Within r2SCAN ΔSCF on r2SCAN+rVV10 geometries, a surface Al atom (bonded to F and 3 N; 1.7 Å below the adsorbate-free surface's top heavy atom; one of 2 alike) beside intact adsorbed MoO2Cl2 on AlN(0001), with three F for every four top Al atoms (coverage 1.00 per nm²) (remark: its lab check passed, but had no case like this; the slab has an unscreened polarization field; a bond of the surface opens) is found to have a final-state (screening) part of the Al 2p3/2 shift (relative to the substrate's own line) of 0.41 eV.